Calculations on the etch step (*O)3Si(OH) + HF(g) + H2O(g) → (*O)3SiF + H2O(g) + H2O(g) (HF replacing OH, with H2O as the proton's relay) on amorphous SiO₂ with an OH coverage of 4.1 nm⁻² (at a site where one Si atom starts bonded to O at 1.59, O at 1.61, O at 1.64, O at 1.65 Å, 1.45 nm² cell) with r2SCAN+rVV10 (remark: not checked against measurements; one patch of a glass that a learned potential made; one site of one small amorphous model; the surface is metastable, as it has a lower form) yield a co-adsorption energy of both molecules before reaction (negative if bound) of -1.41 eV, a reaction energy (from the separated reactants to the separated products) of -0.29 eV, a reaction energy (from the separated reactants to the adsorbed products, before desorption) of -1.05 eV and a desorption energy of both gaseous products of 0.76 eV.